Calculated properties

| formula | space group | system | theory | remark | result |
|---|---|---|---|---|---|
| NbNi4Al5(110) slab | No. 123 | 8.1 Å slab | HISS+SOC | - | calculated band gap 0.00 eV |
| VAu3 | No. 129 | - | SevenNet-l3i5 (machine-learned potential) | doubtful: it relaxed to a cell whose proportions differ from the given one's by over 8% | bulk modulus 153 GPa |
| Nb2VSe4(010) slab | No. 12 | 8.6 Å slab | BEEF-vdW | not the ground state | work function 4.74 eV |
| HfTiN2 | No. 194 | - | PET-OMAD-S (machine-learned potential) | - | formation energy -1.90 eV per atom |
| In2PSb | No. 122 | - | PET-OMAD-S (machine-learned potential) | - | elastic constant C44 34.03 GPa; Poisson's ratio (Hill average) 0.302; Vickers hardness (empirical estimate) 3.663 GPa; longitudinal speed of sound in a polycrystal 3.991 km/s; transverse speed of sound in a polycrystal 2.124 km/s; elastic Debye temperature 228.6 K |
| SnGe6STe6 | No. 8 | neutral germanium vacancy defect (site 5 of 6), 42-atom host supercell, chemical potentials taken from the elemental phases | MACE-MPA-0 (machine-learned potential) | - | formation energy -0.07 eV |
| Mo2SSe2Te | P-6m2 | - | MACE-MPA-0+D3(BJ) (machine-learned potential) | - | elastic constant C44 10.22 GPa; Poisson's ratio (Hill average) 0.270 |
| PbSnS2 | P-1 | Sb substituting for Sn, 1 in 8 | mBEEF | doubtful: it includes the strain energy of another functional's geometry | substitution energy 0.76 eV |
| Sc2PAs | No. 123 | neutral hydrogen interstitial, supercell of 32 atoms | DFT-PBEsol | - | density of states within about 0.4 eV of the Fermi level 0.166 states/eV per atom |
| Zr4NiCu(100) slab | No. 97 | 9.8 Å slab | HISS | doubtful: it includes the strain energy of another functional's geometry | surface energy 1.91 J/m² |
| PdCu4In | F-43m | Zn substituting for Cu, 1 in 16 | DFT-PBEsol | - | substitution energy -0.34 eV |
| CuC2N3 | Cmcm | Sn substituting for Cu, 1 in 6 | rVV10 | - | substitution energy 1.22 eV |
| Ca6Ag5PdAl9 | P-1 | middle pair | DFT-HSE06 | - | density of states within about 0.4 eV of the Fermi level 0.364 states/eV per atom |
| TiNi3Ge2 | No. 194 | tin incorporated on the germanium sublattice, 1 out of 12 | DFT-HSE06 | doubtful: it includes the strain energy of another functional's geometry | substitution energy 0.63 eV |
| BaMn2PAs | I4mm | Te substituting for As, 1 in 5 | DFT-HSE06 | - | net spin moment of the cell 48.47 μB; largest spin moment on one atom 4.388 μB |
| Nb5VMoMn | No. 38 | - | SevenNet-0 (machine-learned potential) | - | formation energy -0.04 eV per atom |